DFT results

[rev-vdW-DF2] atomic P on the Ni/Si-terminated NiSi(111) surface, axes b < a < c, 1.3 P atoms/nm², most stable site: signed vertical distance of P above the clean slab's top atoms = 0.67 angstrom, d_min(P–Si) = 2.34 angstrom, d_min(P–Ni) = 2.55 angstrom, AIM atomic charge q_P = -0.79 e